DFT results

When Cl atom loss from gaseous BCl2 to form BCl is calculated with CCSD(T)//ωB97X-D3(BJ) (remark: not checked against measurements), the bond dissociation energy at 0 K is 3.29 eV.
We ran B2GP-PLYP-D3(BJ)//ωB97X-D3(BJ) on the gas-phase dissociation AlCl(NEtMe) → Al(NEtMe) + Cl (remark: not checked against measurements) and found that its bond dissociation energy at 0 K is 3.33 eV.
We ran r2SCAN-D4//ωB97X-D3(BJ) on the gas-phase dissociation InMe(OMe)2 → InMe(OMe) + OCH3 (remark: not checked against measurements) and found that its bond dissociation energy at 0 K is 2.80 eV.
When cleavage of the ZrF4–NH3 bond in gas-phase ZrF4(NH3) is calculated with PBE0-D3(BJ)//ωB97X-D3(BJ) (remark: not checked against measurements), the bond dissociation energy at 0 K is 0.92 eV.
When the gas-phase dissociation Ti(OtBu)3 → Ti(OtBu)2 + OtBu is calculated with PBE0-D3(BJ)//ωB97X-D3(BJ) (remark: not checked against measurements), the bond dissociation energy at 0 K is 4.62 eV.
When H atom loss from gaseous CHF2O to form COF2 (parent molecule: difluoromethoxy radical) is calculated with B2GP-PLYP-D3(BJ)//ωB97X-D3(BJ) (remark: not checked against measurements), the bond dissociation energy at 0 K is 0.11 eV.
When the gas-phase dissociation Ti(NH2)3(NMe2) → Ti(NH2)2(NMe2) + NH2 is calculated with r2SCAN-D4//ωB97X-D3(BJ) (remark: not checked against measurements), the bond dissociation energy at 0 K is 3.68 eV.
We ran r2SCAN-D4//ωB97X-D3(BJ) on the gas-phase dissociation CF2=CFCH=CH2 → CF2CFCHCH + H (parent molecule: 1,1,2-trifluoro-1,3-butadiene) (remark: not checked against measurements) and found that its bond dissociation energy at 0 K is 4.60 eV.
We ran r2SCAN-D4//ωB97X-D3(BJ) on cleavage of the GeH2–PH3 bond in gas-phase GeH2(PH3) (remark: not checked against measurements) and found that its bond dissociation energy at 0 K is 1.04 eV.
When the gas-phase dissociation AlMe2I → AlMeI + CH3 is calculated with PBE0-D3(BJ)//ωB97X-D3(BJ) (remark: not checked against measurements), the bond dissociation energy at 0 K is 3.33 eV.
We ran CCSD(T)//ωB97X-D3(BJ) on O atom loss from gaseous SeOF3 to form SeF3 (remark: not checked against measurements) and found that its bond dissociation energy at 0 K is 2.70 eV.
When Cl atom loss from gaseous RhCl(OH) to form Rh(OH) is calculated with CCSD(T)//ωB97X-D3(BJ) (remark: not checked against measurements), the bond dissociation energy at 0 K is 3.53 eV.
We ran PBE0-D3(BJ)//ωB97X-D3(BJ) on the gas-phase dissociation BiPh2 → BiPh + Ph (remark: not checked against measurements) and found that its bond dissociation energy at 0 K is 2.21 eV.
We ran r2SCAN-D4//ωB97X-D3(BJ) on S atom loss from gaseous ZrS2 to form ZrS (remark: not checked against measurements; a ground state's spin is unsure) and found that its bond dissociation energy at 0 K is 5.20 eV.
When Cl atom loss from gaseous SbCl3(NH3) to form SbCl2(NH3) is calculated with ωB97M-V//ωB97X-D3(BJ) (remark: not checked against measurements), the bond dissociation energy at 0 K is 3.44 eV.
We ran PBE0-D3(BJ)//ωB97X-D3(BJ) on the gas-phase dissociation n-C5H12 → CH3CH2CH2CH2CH2 + H (parent molecule: pentane) (remark: not checked against measurements) and found that its bond dissociation energy at 0 K is 4.15 eV.
We ran ωB97M-V//ωB97X-D3(BJ) on the gas-phase dissociation Al(allyl) → Al + allyl (remark: not checked against measurements) and found that its bond dissociation energy at 0 K is 2.75 eV.
We ran ωB97M-V//ωB97X-D3(BJ) on cleavage of the BCl2–CF3 bond in gas-phase B(CF3)Cl2 (remark: not checked against measurements) and found that its bond dissociation energy at 0 K is 4.41 eV.
When the gas-phase dissociation SnH2(NHMe2) → SnH2 + HNMe2 is calculated with B2GP-PLYP-D3(BJ)//ωB97X-D3(BJ) (remark: not checked against measurements), the bond dissociation energy at 0 K is 1.09 eV.
When the gas-phase dissociation CHF2Cl → CF2Cl + H is calculated with B2GP-PLYP-D3(BJ)//ωB97X-D3(BJ) (remark: not checked against measurements), the bond dissociation energy at 0 K is 4.21 eV.
When the gas-phase dissociation MoMeCl → MoMe + Cl is calculated with ωB97M-V//ωB97X-D3(BJ) (remark: not checked against measurements), the bond dissociation energy at 0 K is 4.10 eV.
We ran B2GP-PLYP-D3(BJ)//ωB97X-D3(BJ) on the gas-phase dissociation IrMeCl3 → IrCl3 + CH3 (remark: not checked against measurements) and found that its bond dissociation energy at 0 K is 2.35 eV.
We ran ωB97M-V//ωB97X-D3(BJ) on H atom loss from gaseous MoH2Cl4 to form MoHCl4 (remark: not checked against measurements; the neutral has a lower form) and found that its bond dissociation energy at 0 K is 1.41 eV.
When the gas-phase dissociation ZnMe2(NHMe2) → ZnMe(NHMe2) + CH3 is calculated with r2SCAN-D4//ωB97X-D3(BJ) (remark: not checked against measurements), the bond dissociation energy at 0 K is 2.94 eV.
When the gas-phase dissociation RuCp2 → RuCp + Cp is calculated with B2GP-PLYP-D3(BJ)//ωB97X-D3(BJ) (remark: not checked against measurements), the bond dissociation energy at 0 K is 6.29 eV.
We ran B2GP-PLYP-D3(BJ)//ωB97X-D3(BJ) on the gas-phase dissociation Sn(nBu)Cl3 → SnCl3 + nBu (remark: not checked against measurements) and found that its bond dissociation energy at 0 K is 2.86 eV.
When cleavage of the Zr(OH)3–OH bond in gas-phase Zr(OH)4 is calculated with r2SCAN-D4//ωB97X-D3(BJ) (remark: not checked against measurements), the bond dissociation energy at 0 K is 5.24 eV.
We ran PBE0-D3(BJ)//ωB97X-D3(BJ) on the gas-phase dissociation HfCl4(NMe3) → HfCl3(NMe3) + Cl (remark: not checked against measurements) and found that its bond dissociation energy at 0 K is 5.05 eV.
We ran r2SCAN-D4//ωB97X-D3(BJ) on the gas-phase dissociation GeH3(OiPr) → GeH2(OiPr) + H (remark: not checked against measurements) and found that its bond dissociation energy at 0 K is 3.34 eV.
When H atom loss from gaseous ZrH2Cl to form ZrHCl is calculated with B2GP-PLYP-D3(BJ)//ωB97X-D3(BJ) (remark: not checked against measurements; a structure keeps a stray imaginary mode), the bond dissociation energy at 0 K is 3.07 eV.
We ran r2SCAN-D4//ωB97X-D3(BJ) on the gas-phase dissociation Ga(NEtMe)3 → Ga(NEtMe)2 + NEtMe (remark: not checked against measurements) and found that its bond dissociation energy at 0 K is 2.80 eV.
When the gas-phase dissociation AlHMeCl → AlMeCl + H is calculated with PBE0-D3(BJ)//ωB97X-D3(BJ) (remark: not checked against measurements), the bond dissociation energy at 0 K is 3.36 eV.